Simulation summary

With crystal optics for second-harmonic generation (r2SCAN+rVV10's bands, shifted to HSE06's gap), we obtain for ScSn₂NbO₆ (R3m, #160) (wavelength: 1064) a spatial walk-off in the optimum phase-matching direction for SHG of 1064 nm light of 2.5 degrees, a birefringence value (Δn) at λ = 1064 nm of 0.126 and a short-wavelength phase-matching limit of the SHG output of 489 nm.